First-principles data

With r²SCAN+rVV10, we obtain for MnCrSe$_{4}$ in No. 10 a calculated layer band gap of 0.00 eV.